Q: What does r2SCAN+U+rVV10 give for CoAuF6(111) (#2) (F (out of CoAuF2) termination above a half layer of F, a half layer of F, CoAuF (out of CoAuF2) and 2 F)?
A: The sphere-integrated magnetic moment of the topmost cobalt atoms is 2.89 Bohr magnetons.

Q: What does DFT-r2SCAN give for the (001) surface of CoPd (Cmcm) (ending in CoPd over CoPd)?
A: The sphere-integrated magnetic moment of the topmost cobalt atoms is 2.16 Bohr magnetons and the sphere-integrated magnetic moment of the topmost palladium atoms is 0.26 Bohr magnetons.